{"compound": "PbRuO3", "space_group": "Pm-3m", "method": "PBEsol", "density of states within about 0.2 eV of the Fermi level [states/eV per atom]": 0.644, "spin polarisation near the Fermi level [%]": -0.87, "largest spin moment on one atom [μB]": 0.646}
{"compound": "magnesium copper oxide Mg5CuO6", "space_group": "#8", "method": "PBEsol", "mean distance from the Cu site to its 5 nearest neighbours [Å]": 2.048}
{"compound": "WMoSe6", "space_group": "Pmma", "method": "PBE", "density [g/cm³]": 4.140, "mean distance to the nearest neighbour [Å]": 2.355, "lattice constant a [Å]": 9.468, "lattice constant b [Å]": 9.473, "lattice constant c [Å]": 6.740, "mean distance from the Se site to its first shell of neighbours [Å]": 2.415}
{"compound": "scandium lutetium aluminum oxide ScLuAl2O6", "space_group": "#14", "system": "3 GPa", "method": "HSE06", "computed smallest direct gap [eV]": 4.880}